Relaxed structures from a DFT study of these cases:
- an O vacancy with added N near the interface of amorphous ZrO2 on amorphous Al2O3
- an O vacancy near the interface of amorphous ZrO2 on amorphous Al2O3

They can include metastable forms and reference structures, such as a clean host or a free molecule. Learned potentials proposed many of the starting structures, and made any amorphous part.

A periodic cell (Al52NO157Zr40, charge +3), relaxed in r2SCAN:
250
Lattice="11 0 0 0 11 0 0 0 23.5601" pbc="T T T"
O 0.694 4.507 0.104
Zr 0.001 6.53 0.174
Zr 1.108 9.463 0.29
Zr 4.598 2.23 0.419
O 2.312 0.135 0.526
O 9.592 3.077 0.503
O 3.813 5.369 0.517
O 6.928 7.176 0.535
Zr 8.096 1.785 0.799
O 9.856 8.146 1.005
Zr 7.913 8.85 1.033
Zr 4.393 9.998 1.048
O 1.356 7.634 1.442
O 8.481 10.897 1.404
O 4.285 7.742 1.456
O 0.817 1.901 1.628
O 7.431 4.937 1.573
O 6.203 9.761 1.79
Zr 5.383 5.74 1.891
O 4.333 1.02 1.996
O 4.984 3.625 2.037
Zr 10.965 3.759 2.122
O 10.174 5.734 2.089
O 0.57 9.941 2.251
O 6.976 1.63 2.621
O 3.19 9.812 2.722
Zr 1.984 0.57 2.75
Zr 10.628 8.16 2.909
O 1.646 4.265 2.966
O 8.447 8.939 3.116
Zr 8.331 5.312 3.35
Zr 2.962 7.863 3.274
O 3.937 6.087 3.387
O 6.665 6.646 3.395
Zr 7.376 10.746 3.36
Zr 5.171 2.321 3.585
O 9.505 3.538 3.597
O 1.185 7.037 3.927
O 3.255 1.565 4.096
O 6.965 3.905 4.223
O 8.988 0.61 4.294
O 9.417 6.949 4.326
O 0.952 0.696 4.5
Zr 2.685 4.834 4.511
O 6.081 9.565 4.498
O 4.416 3.819 4.733
O 10.957 9.021 4.816
Zr 7.472 7.908 4.891
Zr 8.342 2.451 5.014
O 6.456 1.458 5.216
O 3.421 8.284 5.234
O 1.712 3.329 5.599
Zr 10.38 10.772 5.566
Zr 0.075 7.108 5.732
O 7.559 5.959 5.75
O 8.568 9.451 5.829
Zr 2.356 1.398 5.948
Zr 5.863 4.704 5.963
O 1.67 5.821 6.048
Zr 4.798 9.447 6.147
O 4.187 0.417 6.305
O 10.026 1.908 6.298
O 10.199 5.354 6.439
O 4.221 5.867 6.439
O 7.699 3.432 6.731
O 6.456 8.27 6.68
O 1.381 10.821 6.807
O 4.888 3.222 7.198
Zr 0.719 4.111 7.191
O 0.985 8.024 7.325
Zr 5.836 1.384 7.409
Zr 2.897 6.914 7.466
Zr 8.45 5.201 7.566
O 7.845 0.675 7.725
Zr 7.876 9.479 7.71
O 10.024 10.352 7.655
O 1.61 2.339 7.93
O 5.839 10.32 7.947
O 6.387 5.318 8.001
O 8.948 7.431 7.978
O 3.615 8.801 7.957
Zr 9.605 1.516 8.268
O 10.022 3.686 8.415
Zr 0.911 9.806 8.389
O 1.536 5.496 8.471
O 4.03 1.017 8.932
Zr 5.071 4.205 8.989
O 6.2 2.451 9.237
O 3.897 6.232 9.372
Zr 4.34 10.05 9.503
O 0.084 0.682 9.55
O 8.54 5.448 9.632
Zr 2.261 1.742 9.788
O 3.204 3.728 9.784
O 8.631 9.35 9.834
Zr 9.315 7.301 9.927
O 2.236 10.437 9.897
O 5.894 8.546 10.022
O 8.991 2.106 10.139
O 1.581 7.727 10.067
O 0.267 8.407 10.117
Zr 2.061 5.339 10.395
O 0.865 3.691 10.625
Zr 9.673 3.975 10.611
O 5.764 10.934 10.855
O 5.631 4.179 11.049
Zr 4.73 7.207 10.964
Zr 5.643 1.933 11.118
O 10.637 6.04 11.076
O 3.711 8.901 11.302
Zr 7.27 9.686 11.289
Zr 10.205 0.846 11.475
O 3.724 1.721 11.467
O 7.84 7.451 11.455
O 1.324 1.431 11.788
Zr 1.641 9.057 11.784
O 8.206 0.406 11.963
O 3.202 6.17 12.015
N 6.615 6.722 11.986
O 8.426 4.42 12.192
Al 6.744 4.825 12.195
O 10.244 2.719 12.273
O 10.952 10.081 12.325
Al 0.944 3.178 12.375
Al 2.787 1.291 12.933
O 6.49 2.208 12.937
Al 10.832 6.274 12.854
O 1.135 7.499 13.025
O 0.777 4.818 13.164
O 7.306 9.125 13.276
Al 7.638 7.353 13.42
O 2.157 10.497 13.388
Al 8.133 1.407 13.528
O 2.275 2.942 13.554
O 9.196 6.402 13.676
O 4.269 0.695 13.838
Al 2.805 6.644 13.761
O 9.835 0.774 13.856
O 6.714 4.778 13.975
O 3.534 8.266 14.116
Al 0.32 10.726 14.105
Al 8.489 4.582 14.179
Al 5.635 1.612 14.419
O 8.668 2.854 14.484
O 4.468 5.979 14.496
Al 3.625 10.068 14.458
O 7.046 0.547 14.712
Al 1.578 4.115 14.85
Al 6.926 9.801 14.897
O 6.802 7.331 15.02
O 0.883 1.231 15.064
Al 10.249 2.161 15.101
Al 5.477 4.741 15.241
O 2.042 5.854 15.224
Al 4.912 7.631 15.177
O 5.233 9.516 15.347
O 10.849 3.896 15.439
O 10.83 9.674 15.417
O 5.251 2.962 15.487
O 8.243 9.228 15.91
O 8.46 5.247 15.961
O 3.036 10.78 15.963
Al 2.194 1.347 16.245
O 2.394 3.197 16.176
Al 8.227 7.391 16.208
O 9.991 7.126 16.417
O 9.666 1.264 16.514
Al 10.256 5.222 16.616
Al 9.354 10.47 16.59
Al 0.079 8.493 16.712
O 4.329 7.397 16.825
O 5.866 4.956 17.024
Al 2.278 6.285 16.988
O 5.267 0.824 17.216
Al 4.316 10.383 17.214
Al 5.498 2.499 17.259
O 1.648 7.953 17.348
O 7.246 2.893 17.5
Al 7.651 4.691 17.5
O 0.728 5.542 17.529
Al 8.507 1.706 17.743
O 7.352 7.184 17.725
O 8.025 0.025 17.813
O 10.368 9.726 17.842
O 2.465 1.551 17.949
Al 2.534 3.403 17.967
Al 5.603 7.671 18.006
O 9.574 4.399 18.098
O 3.19 5.206 18.065
O 5.556 9.417 18.161
O 2.982 10.103 18.429
O 4.398 3.183 18.539
Al 4.896 5.002 18.61
Al 2.129 8.683 18.895
Al 6.933 10.241 18.907
O 1.149 3.578 19.117
Al 0.136 5.082 19.218
O 9.112 2.078 19.324
O 7.599 5.123 19.254
O 5.299 6.609 19.349
Al 2.634 0.537 19.477
Al 8.015 6.954 19.475
Al 10.677 10.398 19.454
O 9.748 6.85 19.659
O 7.672 8.845 19.694
O 0.818 0.666 19.757
Al 8.796 3.848 19.778
O 0.678 9.007 19.868
O 1.108 6.245 20.217
O 3.036 7.928 20.177
O 6.665 0.445 20.252
Al 0.941 2.353 20.38
O 5.311 4.432 20.417
O 2.703 2.042 20.474
Al 3.94 3.238 20.589
Al 10.999 7.569 20.62
O 9.405 10.786 20.581
Al 8.236 1.288 20.71
O 10.249 4.236 20.725
O 3.695 10.668 20.788
Al 2.676 6.322 21.027
O 7.824 3.048 21.069
Al 5.726 6.064 21.135
O 7.263 6.958 21.182
Al 5.248 0.301 21.441
O 2.956 4.55 21.369
Al 7.208 8.696 21.383
Al 3.937 8.919 21.362
O 5.025 2.228 21.601
O 5.633 9.381 21.655
Al 6.349 3.448 21.838
O 4.354 6.952 21.91
O 0.396 2.404 22.09
O 0.07 8.085 22.331
Al 9.456 10.612 22.334
O 8.394 0.998 22.49
Al 10.302 3.848 22.531
O 6.357 5.053 22.557
O 8.326 9.277 22.604
O 1.992 6.401 22.747
O 9.367 5.496 22.928
O 3.121 8.893 23.049
Al 2.474 4.546 23.133
O 0.01 10.947 23.053
O 5.082 0.336 23.23
O 2.724 2.77 23.444
Al 1.238 1.522 23.454
O 6.538 2.704 23.516
Al 7.699 5.688 23.497
Al 3.486 7.089 23.53

A periodic cell (Al52NO157Zr40, charge +4, net moment 1 μB), relaxed in r2SCAN:
250
Lattice="11 0 0 0 11 0 0 0 23.5601" pbc="T T T"
O 0.739 4.503 0.111
Zr 0.04 6.52 0.197
Zr 1.138 9.462 0.296
Zr 4.613 2.246 0.443
O 2.335 0.129 0.513
O 9.626 3.061 0.52
O 3.876 5.347 0.485
O 6.969 7.168 0.503
Zr 8.111 1.784 0.819
O 9.876 8.132 1.014
Zr 7.932 8.836 1.034
Zr 4.409 9.997 1.033
O 4.316 7.724 1.446
O 8.498 10.898 1.403
O 1.378 7.63 1.454
O 0.87 1.905 1.638
O 7.447 4.918 1.591
O 6.218 9.755 1.776
Zr 5.393 5.718 1.917
O 4.295 1.041 2.013
O 4.987 3.621 2.06
O 10.204 5.72 2.098
Zr 10.995 3.752 2.159
O 0.591 9.941 2.257
O 6.957 1.62 2.623
O 3.193 9.796 2.673
Zr 1.992 0.542 2.765
Zr 10.639 8.154 2.92
O 1.672 4.263 2.998
O 8.462 8.939 3.112
Zr 2.968 7.851 3.236
Zr 8.341 5.303 3.375
O 3.95 6.076 3.392
O 6.686 6.656 3.381
Zr 7.381 10.738 3.353
Zr 5.162 2.308 3.619
O 9.511 3.536 3.622
O 1.196 7.027 3.944
O 3.324 1.398 4.221
O 6.951 3.908 4.241
O 8.954 0.626 4.313
O 9.426 6.949 4.326
O 0.898 0.735 4.471
O 6.087 9.58 4.502
Zr 2.687 4.872 4.556
O 4.387 3.805 4.751
O 10.96 9.03 4.818
Zr 7.488 7.903 4.885
Zr 8.324 2.463 5.04
O 3.441 8.336 5.148
O 6.401 1.463 5.244
O 1.675 3.346 5.592
Zr 10.348 10.769 5.579
O 7.553 5.96 5.746
Zr 0.085 7.127 5.748
O 8.561 9.449 5.82
Zr 2.221 1.406 5.971
Zr 5.833 4.729 5.988
O 1.656 5.833 6.097
Zr 4.814 9.383 6.14
O 10.02 1.932 6.301
O 4.089 0.446 6.443
O 10.178 5.395 6.458
O 4.183 5.886 6.45
O 6.439 8.24 6.661
O 7.692 3.434 6.757
O 1.267 10.825 6.808
O 4.899 3.249 7.218
Zr 0.674 4.131 7.188
Zr 5.849 1.415 7.419
O 0.999 8.026 7.353
Zr 8.431 5.232 7.595
Zr 2.855 6.875 7.588
O 7.822 0.71 7.708
Zr 7.846 9.499 7.71
O 9.944 10.377 7.67
O 1.533 2.342 7.921
O 3.689 8.733 7.937
O 5.833 10.321 7.909
O 6.378 5.316 8.013
O 8.928 7.481 7.988
Zr 9.569 1.558 8.273
O 9.99 3.713 8.422
Zr 0.775 9.781 8.443
O 1.533 5.432 8.506
O 3.977 0.995 8.708
Zr 5.06 4.199 9.024
O 6.145 2.405 9.273
O 3.978 6.129 9.408
Zr 4.309 10.013 9.47
O 0.04 0.728 9.558
O 8.553 5.492 9.645
Zr 2.164 1.769 9.772
O 3.188 3.67 9.788
O 8.49 9.408 9.807
O 2.213 10.44 9.816
Zr 9.329 7.399 9.934
O 5.824 8.546 10.027
O 8.943 2.143 10.144
O 1.972 7.52 10.085
O 0.044 8.627 10.111
Zr 2.073 5.332 10.443
O 0.835 3.683 10.624
Zr 9.655 4.012 10.611
O 5.733 10.958 10.741
Zr 4.663 7.224 10.995
O 5.631 4.13 11.083
O 10.635 6.066 11.087
Zr 5.667 1.929 11.178
O 3.717 1.602 11.349
O 3.671 8.951 11.33
Zr 7.19 9.703 11.285
Zr 10.141 0.844 11.482
O 7.807 7.484 11.47
Zr 1.542 8.997 11.624
O 1.296 1.425 11.756
O 8.121 0.444 11.971
N 6.574 6.74 11.986
O 3.247 6.101 12.082
O 8.406 4.441 12.211
Al 6.721 4.85 12.204
O 10.214 2.71 12.286
O 10.908 10.089 12.324
Al 0.917 3.156 12.369
Al 2.773 1.242 12.861
Al 10.825 6.28 12.855
O 6.47 2.233 13
O 1.151 7.485 13.007
O 0.747 4.796 13.173
O 7.236 9.148 13.288
Al 7.617 7.382 13.409
O 2.126 10.489 13.352
O 2.284 2.918 13.511
Al 8.103 1.413 13.56
O 9.18 6.421 13.689
O 4.275 0.669 13.772
Al 2.78 6.662 13.77
O 9.795 0.761 13.868
O 6.691 4.783 13.99
O 3.549 8.262 14.136
Al 0.314 10.717 14.07
Al 8.474 4.587 14.151
Al 5.6 1.593 14.435
Al 3.582 10.063 14.416
O 8.656 2.867 14.503
O 4.429 5.971 14.544
O 7.019 0.555 14.754
Al 1.565 4.109 14.821
Al 6.899 9.808 14.918
O 0.86 1.245 15.039
O 6.789 7.341 15.028
Al 10.235 2.162 15.094
Al 5.427 4.712 15.222
O 1.993 5.86 15.227
Al 4.899 7.623 15.198
O 5.209 9.53 15.412
O 10.834 9.692 15.422
O 5.21 2.936 15.512
O 10.838 3.908 15.468
O 8.248 9.236 15.895
O 3.042 10.809 15.928
O 8.469 5.24 15.966
Al 2.177 1.353 16.212
O 2.379 3.208 16.157
Al 8.222 7.42 16.19
O 9.987 7.145 16.412
O 9.666 1.275 16.52
Al 10.261 5.281 16.576
Al 9.372 10.475 16.57
Al 0.086 8.513 16.711
O 4.323 7.392 16.851
O 5.841 4.96 17.008
Al 2.25 6.281 16.979
Al 4.34 10.339 17.156
O 5.273 0.791 17.276
Al 5.467 2.461 17.271
O 1.644 7.948 17.347
Al 7.577 4.647 17.398
O 7.225 2.877 17.493
O 0.69 5.553 17.561
Al 8.483 1.678 17.732
O 7.375 7.196 17.73
O 8.018 0.008 17.791
O 10.37 9.733 17.848
O 2.444 1.556 17.92
Al 2.499 3.392 17.954
Al 5.611 7.663 18.008
O 3.151 5.198 18.053
O 9.557 4.434 18.156
O 5.565 9.395 18.183
O 3.002 10.101 18.39
O 4.38 3.19 18.53
Al 4.847 5.004 18.572
Al 2.162 8.687 18.881
Al 6.925 10.254 18.899
O 1.112 3.578 19.116
O 7.778 5.104 19.156
O 9.123 2.052 19.303
Al 0.17 5.131 19.278
O 5.326 6.566 19.325
Al 2.671 0.537 19.44
Al 8.107 7.072 19.434
Al 10.707 10.404 19.458
O 9.822 6.854 19.652
O 7.74 8.894 19.694
O 0.859 0.662 19.761
Al 8.868 3.768 19.827
O 0.717 9.015 19.866
O 6.686 0.452 20.246
O 1.162 6.261 20.245
O 3.086 7.935 20.157
O 2.749 2.058 20.427
Al 0.989 2.339 20.387
O 5.429 4.412 20.355
Al 4.008 3.233 20.55
Al 0.057 7.59 20.645
O 9.449 10.799 20.602
Al 8.259 1.256 20.72
O 10.275 4.257 20.753
O 3.729 10.679 20.765
Al 2.741 6.336 21.028
O 7.861 3.029 21.075
Al 5.77 6.052 21.12
O 7.299 6.956 21.083
O 3.048 4.562 21.335
Al 3.969 8.938 21.347
Al 5.272 0.316 21.444
Al 7.24 8.694 21.38
O 5.065 2.234 21.589
O 5.668 9.387 21.643
Al 6.392 3.434 21.855
O 4.408 6.948 21.888
O 0.429 2.403 22.088
O 0.117 8.085 22.35
Al 9.476 10.615 22.36
O 8.397 0.99 22.502
O 6.426 5.057 22.523
Al 10.344 3.845 22.566
O 8.36 9.262 22.6
O 2.047 6.39 22.746
O 9.403 5.487 22.948
O 3.163 8.885 23.034
Al 2.518 4.544 23.112
O 0.03 10.948 23.072
O 5.098 0.353 23.233
O 2.754 2.769 23.415
Al 1.267 1.521 23.463
O 6.557 2.714 23.529
Al 7.738 5.661 23.53
Al 3.551 7.078 23.512

A periodic cell (Al52NO157Zr40, charge +2, net moment 1 μB), relaxed in r2SCAN:
250
Lattice="11 0 0 0 11 0 0 0 23.5601" pbc="T T T"
O 0.691 4.503 0.144
Al 3.256 7.132 0.108
Zr 0 6.553 0.159
Zr 4.611 2.24 0.427
Zr 1.105 9.457 0.383
O 9.601 3.083 0.53
O 7.06 7.264 0.477
O 2.309 0.138 0.584
O 3.707 5.405 0.562
Zr 8.126 1.772 0.846
O 10.085 8.282 1.047
Zr 8.023 8.909 1.085
Zr 4.476 9.973 1.065
O 1.649 7.541 1.29
O 4.363 7.766 1.43
O 8.596 10.92 1.437
O 7.424 4.989 1.568
O 0.845 1.929 1.664
O 6.304 9.814 1.789
Zr 5.338 5.774 1.868
O 4.335 1.058 1.995
O 4.993 3.653 1.998
O 10.203 5.855 2.109
Zr 0.004 3.787 2.154
O 0.758 9.801 2.398
O 6.966 1.597 2.619
O 3.331 9.852 2.741
Zr 2.08 0.58 2.764
O 1.632 4.313 3.042
Zr 10.64 8.041 3.046
O 8.496 8.922 3.125
Zr 2.967 7.916 3.271
Zr 8.292 5.332 3.36
O 3.942 6.134 3.38
O 6.649 6.698 3.359
Zr 7.427 10.758 3.489
Zr 5.187 2.359 3.58
O 9.491 3.595 3.566
O 1.239 7.051 3.932
O 3.328 1.532 4.138
O 9.082 0.751 4.188
O 6.941 3.916 4.206
O 9.38 6.939 4.388
O 0.969 0.76 4.451
O 6.02 9.543 4.468
Zr 2.666 4.972 4.584
O 4.398 3.877 4.688
Zr 7.447 7.923 4.858
Zr 8.356 2.509 5.009
O 10.881 8.957 4.957
O 6.478 1.428 5.171
O 3.411 8.348 5.213
Zr 10.409 10.832 5.491
O 1.804 3.369 5.613
O 8.43 9.705 5.602
O 7.494 5.974 5.704
Zr 2.348 1.395 5.962
Zr 5.808 4.728 5.969
Zr 10.899 7.133 6.03
O 1.583 5.878 6.146
Zr 4.776 9.427 6.156
O 10.053 1.982 6.282
O 10.171 5.153 6.277
O 4.145 0.394 6.374
O 4.147 5.885 6.405
O 7.705 3.456 6.711
O 6.506 8.297 6.664
O 1.307 10.834 6.728
O 4.849 3.238 7.187
Zr 0.723 4.091 7.158
Zr 5.789 1.42 7.401
O 1.101 8.079 7.427
Zr 8.462 5.274 7.49
O 7.799 0.787 7.627
Zr 2.867 6.885 7.612
O 9.369 7.361 7.587
Zr 7.829 9.67 7.551
O 9.933 10.452 7.562
O 1.586 2.289 7.904
O 6.404 5.295 7.978
O 3.784 8.7 8.017
O 5.845 10.341 7.963
Zr 9.552 1.594 8.234
O 10.025 3.722 8.424
Zr 0.764 9.879 8.401
O 1.473 5.451 8.529
O 4.116 1.068 9.025
Zr 5.083 4.21 9.023
O 6.243 2.444 9.19
O 4.002 6.038 9.343
O 10.984 0.738 9.537
O 8.653 5.63 9.515
O 8.379 9.213 9.479
Zr 4.316 10.085 9.513
O 3.169 3.631 9.739
O 2.207 10.503 9.733
Zr 2.178 1.774 9.813
Zr 9.54 7.472 9.861
O 0.1 8.737 10.024
O 8.926 2.193 10.111
O 2.257 7.404 10.31
Zr 2.079 5.284 10.435
O 5.853 8.333 10.367
Zr 9.666 4.079 10.472
O 0.823 3.63 10.597
O 5.83 10.848 10.756
Zr 5.511 1.799 10.958
O 10.739 6.011 11.05
Zr 4.263 7.3 10.963
O 5.405 3.972 11.07
Zr 7.337 9.549 11.21
O 3.609 9.181 11.396
Zr 10.121 0.908 11.469
O 3.603 1.547 11.469
Zr 1.512 9.006 11.583
O 8.735 7.914 11.667
O 1.185 1.448 11.829
O 8.201 0.305 11.944
O 8.065 4.797 11.971
N 7.118 5.888 12.106
O 10.073 2.903 12.234
O 3.347 5.941 12.197
O 10.892 10.127 12.29
Al 0.84 3.182 12.378
Al 6.435 4.114 12.446
O 6.629 2.336 12.64
Al 10.883 6.26 12.827
Al 2.701 1.236 12.959
O 1.185 7.481 13.008
O 0.823 4.81 13.164
Al 7.883 7.294 13.164
O 7.035 8.943 13.159
O 2.071 10.468 13.381
Al 8.021 1.432 13.462
O 2.182 2.881 13.571
O 9.297 6.199 13.746
O 9.791 0.842 13.803
Al 2.807 6.592 13.806
O 4.198 0.67 13.903
Al 0.265 10.708 14.035
O 6.701 4.612 14.133
O 3.595 8.195 14.121
Al 8.474 4.623 14.397
Al 3.522 9.993 14.394
O 8.614 2.874 14.464
O 6.966 0.486 14.59
O 4.457 5.927 14.662
Al 1.535 4.079 14.843
Al 6.896 9.697 14.759
O 6.877 7.28 14.929
Al 5.405 1.241 15.028
O 0.809 1.188 15.095
Al 10.192 2.15 15.08
Al 4.978 7.587 15.188
O 2 5.816 15.253
O 10.783 3.901 15.44
Al 5.443 4.685 15.351
O 5.223 9.533 15.372
O 10.768 9.668 15.38
O 5.193 2.935 15.552
O 8.205 9.239 15.845
O 2.964 10.678 15.948
O 8.426 5.251 16.086
Al 2.137 1.274 16.248
O 2.32 3.147 16.191
Al 8.195 7.398 16.193
O 9.97 7.126 16.422
O 9.593 1.258 16.491
Al 9.319 10.458 16.552
Al 10.233 5.219 16.659
Al 0.066 8.498 16.68
O 5.207 0.838 16.828
O 4.413 7.503 16.864
Al 2.211 6.232 16.999
O 5.868 4.896 17.118
Al 4.329 10.254 17.112
Al 5.474 2.527 17.311
O 1.637 7.925 17.321
O 7.222 2.834 17.576
Al 7.645 4.64 17.586
O 0.697 5.504 17.565
O 8.014 0.004 17.843
Al 8.52 1.679 17.793
O 7.362 7.229 17.753
O 10.354 9.736 17.812
O 2.517 1.496 17.941
Al 2.525 3.351 17.97
O 3.197 5.176 18.037
O 9.566 4.344 18.132
Al 5.643 7.736 18.072
O 5.607 9.503 18.197
O 3.031 10.06 18.404
O 4.386 3.141 18.588
Al 4.882 5.024 18.663
Al 2.153 8.65 18.872
Al 7.008 10.204 19.002
O 1.155 3.53 19.133
Al 0.147 5.041 19.255
O 7.613 5.116 19.301
O 9.131 2.065 19.365
O 5.309 6.634 19.384
Al 10.687 10.375 19.438
Al 2.667 0.484 19.48
Al 8.016 6.934 19.519
O 0.845 0.63 19.746
O 9.749 6.819 19.673
Al 8.817 3.841 19.825
O 7.682 8.8 19.788
O 0.684 8.978 19.817
O 1.141 6.239 20.162
O 3.048 7.919 20.173
O 6.684 0.445 20.28
Al 0.972 2.305 20.405
O 5.301 4.448 20.431
O 2.728 1.996 20.478
Al 3.945 3.217 20.611
Al 0.019 7.548 20.602
O 9.425 10.776 20.576
Al 8.253 1.289 20.754
O 10.268 4.238 20.758
O 3.727 10.63 20.78
Al 2.685 6.315 21.032
O 7.828 3.053 21.094
Al 5.679 6.072 21.205
O 7.259 6.905 21.235
O 2.954 4.526 21.361
Al 3.941 8.872 21.41
Al 5.257 0.276 21.464
Al 7.223 8.638 21.495
O 5.048 2.225 21.603
O 5.647 9.354 21.7
Al 6.361 3.443 21.884
O 4.296 6.951 21.96
O 0.411 2.395 22.105
O 0.045 8.071 22.298
Al 9.507 10.611 22.335
O 8.444 0.995 22.51
Al 10.317 3.84 22.571
O 6.306 5.049 22.622
O 8.389 9.283 22.626
O 1.918 6.351 22.671
O 9.376 5.491 22.939
Al 2.455 4.54 23.131
O 3.085 8.918 23.056
O 0.047 10.95 23.073
O 5.085 0.338 23.236
O 2.731 2.765 23.435
Al 1.245 1.516 23.493
O 6.566 2.676 23.526
Al 7.702 5.718 23.49
